Simulation summary

Crystal  Symmetry  System  Functional  Remark  Result
non-crystalline Si3N4 with areal densities of 4.3 fluorine atoms/nm² and 4.3 NH groups/nm²  -  etch step (*N)SiF3 + HF(g) + H2O(g) → *NH + H2O(g) + SiF4(g) (HF breaking the last Si-N back bond, with H2O as the proton's relay; once the site has reacted with 2 HF), initial coordination shell of the reacting Si: 3 F at 1.57, 1.57 and 1.58 Å plus 1 N at 1.68 Å, scissile bond 1.68 Å, supercell area 1.16 nm²  HSE06-D3(BJ)//r2SCAN+rVV10  r2SCAN+rVV10 missed its lab check on barriers; a higher saddle may lie on the way; its edge-sharing tetrahedra may be unusually reactive; one patch of a glass that a learned potential made; one site of one small amorphous model; the reference surface relaxed to a lower form; the surface is metastable, as it has a lower form  activation barrier (from the adsorbed state) 1.13 eV; transition-state energy (relative to the separated reactants) 0.08 eV; reverse barrier (from the adsorbed products) 1.58 eV; overall barrier (largest rise from any state to a later one, desorption included) 1.24 eV
reaction Co(iPr-amd)2(g) + 4 SiH2I2(g) → CoSi2(s) + 2 SiI4(g) + 4 CH3CCH(g) + 2 CH3CN(g) + 10 H2(g) + N2(g)  -  iPr-amd: N,N'-diisopropylacetamidinate  ωB97M(2) with measured sublimation enthalpies and rev-vdW-DF2's formation energy of the solid  the same calculation in ωB97M-V missed its lab check  reaction enthalpy at 298 K 9.27 eV
step SiH2Cl2* → SiH2Cl* + Cl* on Cl-precovered NiSi(111) (Ni/Si termination, 6.9 Cl nm⁻²)  -  slab area 1.16 × 10⁻¹⁴ cm² per cell  RPBE//rev-vdW-DF2  not checked against measurements; the layer rearranges into a higher form than its reference, and a lower one may exist  reaction energy (each species adsorbed separately) 0.89 eV
V2AlC  P63/mmc, No. 194  B at a vacancy trap on the Al sublattice, B coordinated by 6 V and 6 Al, vacancy formation energy included, B from B2H6 releasing H2, removed Al referenced to elemental Al  PBEsol on rescaled r2SCAN geometries  not checked against measurements  solution energy (without zero-point energy) 2.15 eV; solution energy (with zero-point energy from r2SCAN) 1.75 eV
V_Si near the SiO2/4H-SiC(11-20) interface  -  3.8 Å past interface 1 into 4H-SiC, position bonded to 4 carbon atoms  r²SCAN  one site in one model; shallow levels aren't counted; the defect moves or rebonds away from this site  stable charge with the Fermi level at the VBM of 4H-SiC 2 e; stable charge with the Fermi level at the CBM of 4H-SiC -3 e
freestanding (011)-oriented Hf0.5Zr0.5O2 thin film 4 cation layers thick, cut from the ferroelectric orthorhombic Pca2_1 phase  -  polar along c, Hf and Zr ordered in alternate layers, positive face with 3 adsorbed H2O minus 1 H⁺, negative face with 3 adsorbed H2O plus 1 H⁺, all per 37 Å²  HSE06 on r2SCAN+rVV10 geometries  not checked against measurements; the bare film is only metastable  energy change from the bare film (per cell, taking up H2O, negative if favorable) -8.111 eV
Ru2Al3  I4/mmm, No. 139  vacancy-mediated migration of osmium, Ru sublattice, paired with V_Ru, rich limits at the elemental references or the onset of spontaneous vacancy formation, other compounds not considered  r²SCAN  this method missed its lab check; an upper bound; diffusion in real samples may be far faster  activation energy of diffusion with equilibrium vacancies (Ru-rich) 5.93 eV; activation energy of diffusion with equilibrium vacancies (Al-rich) 4.02 eV
SiH3SiHSiH3 adsorbed on Si-terminated Mo5Si3(110)  -  -  rev-vdW-DF2  -  shortest bond from adsorbate Si to surface Mo 2.52 Å; shortest bond from adsorbate Si to surface Si 2.60 Å; shortest bond from adsorbate H to surface Mo 1.75 Å; longest Si-H bond length within the adsorbate 1.87 Å; longest Si-Si bond length within the adsorbate 2.56 Å
Ge(100)-(2×1):H, one H per surface dimer atom  -  reaction Ge-H* + SiH3(NiPr2) → Ge-NiPr2* + SiH4 (ligand's swap with surface hydrogen), slab model with a 1.28 nm² lateral cell  transition-state theory on rev-vdW-DF2//r2SCAN+rVV10  not checked against measurements  log10 of the rate constant of crossing the barrier in s⁻¹ (from the adsorbed state, 100 °C) -9.8; log10 of the rate constant of crossing the barrier in s⁻¹ (from the adsorbed state, 200 °C) -5.2; log10 of the rate constant of crossing the barrier in s⁻¹ (from the adsorbed state, 300 °C) -2.2; log10 of the rate constant of crossing the barrier in s⁻¹ (from the adsorbed state, 400 °C) -0.1
V_O + N near the interface of a-SiO2 on a-InGaZnO4  -  distance from interface 2 into the amorphous InGaZnO4: 3.1 Å  r²SCAN  one site in one model; the glass itself may hold the carrier; the passivant doesn't stay bonded at the defect; includes a wider rearrangement of the stack; an unsure charge correction; its depth differs with its charge; the same calculation in HSE06 missed its lab check  transition level above valence band of amorphous InGaZnO4 (+5/0) 0.94 eV; transition level above valence band of amorphous InGaZnO4 (+5/-1) 0.96 eV
formation of CH3* and OH* from CH3OH* on iridium (111) precovered with CO at an areal density of 3.9 × 10¹⁴ cm⁻²  -  slab area 1.03 × 10⁻¹⁴ cm² per cell  RPBE//rev-vdW-DF2  not checked against measurements  reaction energy (each species adsorbed separately) 0.29 eV
amorphous In-Ga oxide (In:Ga = 1:1)  -  O atom (bonded to 1 In and 2 Ga; 1.54 Å from the defect) at interstitial H (charge -1; as a hydroxyl; nearest metals Ga at 2.3 Å, In at 2.6 Å, In at 2.7 Å, Ga at 2.7 Å and Ga at 2.7 Å)  LAK on r2SCAN geometries  such values missed their lab check; a learned potential made the glass; metals trap two of the electrons, and in HSE06 such forms are almost never as stable as charge +1; includes a lasting rearrangement of the glass  quadrupole coupling C_Q of ¹⁷O 4.21 MHz
amorphous In-Ga oxide (In:Ga = 3:1)  -  In atom (neighbours O at 2.02, 2.28, 2.31, 2.35 and 2.55 Å; H at 1.72 Å; nearest metal In at 3.27 Å; 1.72 Å from the defect) at an O vacancy holding one H (charge -1; as H on metal; the missing O was bonded to 3 In and 1 Ga; nearest metals Ga at 1.7 Å, In at 1.9 Å, In at 2.4 Å, In at 2.5 Å and In at 3.6 Å)  LAK ΔSCF on r2SCAN geometries  not checked against measurements; a learned potential made the glass; it may ionize in a larger cell; metals trap two of the electrons, and in HSE06 such forms are almost never as stable as charge +1; without the cell's charged background, about 0.2 eV higher per unit of positive charge  core-level In 3d binding-energy shift (relative to its element's mean in the defect-free film) 0.02 eV
rearranged form of bare monoclinic ZrO2(001), after replacing 11.2 O per nm² by S  -  reaction O(surface) + H2S(g) → S(surface) + H2O(g), periodic surface cell, 1.07 nm² in area  RPBE//r2SCAN+rVV10  not checked against measurements; a rebuilt layer, which a real surface needn't reach  mean reaction energy (from zero up to this coverage) 0.45 eV; mean reaction energy (from 8.4 per nm² up to this coverage) 0.62 eV
non-crystalline In-Ga oxide of metal composition In:Ga = 2:1  -  O atom (bonded to 4 In; 3.57 Å from the defect) at interstitial H (charge +1; as a hydroxyl; nearest metals In at 2.5 Å, Ga at 2.6 Å, In at 2.6 Å, Ga at 2.8 Å and In at 2.8 Å)  HSE06 on r2SCAN geometries  such values missed their lab check; a learned potential made the glass  quadrupole coupling C_Q of ¹⁷O -3.13 MHz
amorphous phase of In-Ga-Zn-O with 5:1:3 cation stoichiometry  -  In atom (bonded to 5 O; 2.54 Å from the defect) at interstitial H (charge +1; as a hydroxyl; nearest metals Ga at 2.3 Å, In at 2.5 Å, Ga at 2.8 Å, In at 2.9 Å and Zn at 3.0 Å)  r²SCAN  not checked against measurements; a learned potential made the glass; includes a lasting rearrangement of the glass; without the cell's charged background, about 0.2 eV higher per unit of positive charge; with the core hole its sign may differ  initial-state In 1s binding-energy shift (relative to its element's mean in the defect-free film) -0.01 eV; initial-state In 1s binding-energy shift (relative to the same atom without the defect) 0.23 eV
Mo3Al  Pm-3n, No. 223  Cr3Si structure, under uniaxial tensile stress along [100]  RPBE  the same calculation in r2SCAN missed its lab check; in r2SCAN an instability sets in before the peak  ideal tensile strength (first peak of the true stress) 36.6 GPa
unsupported 6-cation-layer Hf0.5Zr0.5O2 (101) slab cleaved from the tetragonal P42/nmc phase  -  indexed on a 3.6 × 3.6 × 5.2 Å cell, Hf and Zr in alternate planes, with 2 H2O taken up on each face, doped with 1 Sr for Hf and 1 O vacancy per 45 Å² cell, dopants in the second cation layer at the face with the higher vacuum level before doping  r2SCAN on r2SCAN+rVV10 geometries  not checked against measurements; includes a lasting rearrangement of the host  solution energy (taking up rock-salt SrO and giving off monoclinic HfO2) -0.471 eV per Sr
monoclinic HfO2  P21/c, No. 14  carbon-tin pair (C_O–Sn_Hf), O site type: 4 × Hf at mean 2.20 Å, spin polarization 2 μB at q = 0 and 1 μB at q = -1, metastable minimum used for q = 0  HISS  one charge is never the lowest (negative U); such barriers missed their lab check, and real ones can be far lower  Marcus capture barrier (electron capture at charge 0) 1.12 eV
the gas-phase oxidative addition Ru(cod)(CO)2 + SiH2Cl2 → Ru(SiH2Cl)(cod)Cl(CO)2  -  cod: 1,5-cyclooctadiene  ωB97M-V//ωB97X-D3(BJ)  this method missed its lab check on transition metals' reaction enthalpies  reaction enthalpy at 298 K -118.3 kJ/mol; Gibbs energy of reaction at 100 °C and 1 bar -48.6 kJ/mol; Gibbs energy of reaction at 200 °C and 1 bar -29.8 kJ/mol; Gibbs energy of reaction at 300 °C and 1 bar -11.1 kJ/mol; Gibbs energy of reaction at 400 °C and 1 bar 7.5 kJ/mol
wurtzite AlN(0001) film sandwiched between Ti-terminated TiN(111) electrodes under short-circuit conditions  -  8 cation planes thick, rock-salt TiN strained to fit the film, abrupt single-domain model, with 1/3 N added for each outermost cation at its top interface, polarized away from the top interface  LDA on r2SCAN+rVV10 geometries  not checked against measurements; includes any change in the interface's reconstruction  energy change from the stoichiometric interface (relative to N2 at 0 K, uncorrected) 0.44 eV per N added
O vacancy capturing one H in amorphous In-Mg-O (In:Mg = 5:1)  -  avg. over sites  DD-PBE0  a learned potential made the glass; not checked against measurements  lowest single-hop barrier (charge +1, from H on metal to a hydroxyl) 1.14 eV
TiTaN2  I41/amd, No. 141  vacancy-mediated migration of indium, atomically ordered alloy, impurity substituting for nitrogen and paired with a vacant nitrogen site  optB86b-vdW on r2SCAN geometries  not checked against measurements  solute-vacancy binding energy (positive if they attract) 0.88 eV
dissociation of adsorbed CH3OH into adsorbed CH3O and H on Ru(10-15) with 1.8 preadsorbed ethylbenzene molecules per nm²  -  1.69 nm² cell, PhEt: ethylbenzene  RPBE//rev-vdW-DF2  -  reverse activation barrier from the separately adsorbed products 1.10 eV